Computed values

4H-SiC, point defect Pd$_{C}$, 4H polytype, hexagonal (h) C site, charge +2, no free-carrier scattering, 1e20 defects/cm³ | PBEsol (partly with r²SCAN force constants) + T-matrix and Boltzmann transport (remark: the same calculation in r2SCAN missed its lab check on dopants that give free carriers; the defect's scattering is probably a little low; from a small supercell, whose images affect the defect strongly) | lattice thermal conductivity perpendicular to the c axis at room temperature 154 W/m·K | phonon thermal conductivity parallel to the c-axis at room temperature 140 W/m·K